Within PBE+D3, InAl₃N₄ in Pm, No. 6 is found to have a reciprocal of the direction-averaged inverse hole effective mass of 0.685 m_e.
Within PBE, Li4TiO4 in Cmcm (+0.5% uniaxial strain along [001]) (remark: doubtful) is found to have a reciprocal of the direction-averaged inverse hole effective mass of 2.047 m_e.
Within PBE+D3(BJ), AlB₃N₃P in Pmm2, No. 25 is found to have a reciprocal of the direction-averaged inverse hole effective mass of 0.791 m_e.
Within PBEsol, ScGaB₂N₄ in P4̄2m, No. 111 ([110] axis strained uniaxially by +0.8%) is found to have a reciprocal of the direction-averaged inverse hole effective mass of 1.214 m_e, a strain-induced change in total energy of 0.557 meV per atom and a uniaxial stress (+ tensile, − compressive) of 2.672 GPa.
Pb₂HfTiO₆ in Fm3̄m, No. 225 was studied in r2SCAN, where its reciprocal of the direction-averaged inverse hole effective mass equals 0.477 m_e.
Within PBE, cubic BaZrO₃ in Pm3̄m, No. 221 (-1.5% (001) biaxial strain) (remark: doubtful) is found to have a reciprocal of the direction-averaged inverse hole effective mass of 1.226 m_e.
zinc-blende GaP in F4̄3m, No. 216 was studied in PBE, where its reciprocal of the direction-averaged inverse hole effective mass equals 0.213 m_e. When it is measured, the hole mass is 0.67 m_e (300 K).
TaNb₃N₄ in Pmm2, No. 25 (uniaxially strained by +3% along [010], zero transverse strain) was studied in SCAN (remark: doubtful), where its reciprocal of the direction-averaged inverse hole effective mass equals 0.208 m_e.